We ran r2SCAN+rVV10 on BaBS3 (P1) and found that its hydrostatic pressure coefficient of the energy gap is -111 meV/GPa, its calculated ∂E$_g$/∂(ln V) is 3.26 eV, its calculated dE_g^dir/d ln V is 2.89 eV and its bulk modulus under hydrostatic loading is 29.4 GPa.

We ran r²SCAN on Ti4In3Al (P4/mmm) and found that its rigidity modulus is 64.3 GPa, its Young's modulus of elasticity is 160 GPa, its Poisson ratio (ν) is 0.24, its calculated density is 6.36 g/cm3, its bulk modulus under hydrostatic loading is 102 GPa and its universal anisotropy index (5G_V/G$_R$ + K$_V$/K$_R$ − 6) is 0.47.